DFT results

According to r2SCAN, a (100) slab of cubic Ti-Mn-Fe compound TiMnFe₄ (F4̄3m, no. 216) has a work function of 4.11 eV.
According to r2SCAN, GeN (Cmc21) has a volume of 14.9 Å³/atom.
According to r2SCAN, trigonal Mg₂Si₂(BF₄)₃F₉ (P3, no. 143) has an energy of formation of -3.29 eV/atom.
According to r2SCAN+U, rhombohedral copper manganese indium oxide (CuMnInO₃) (R3m, no. 160) has a net moment of 0.00 μB/atom.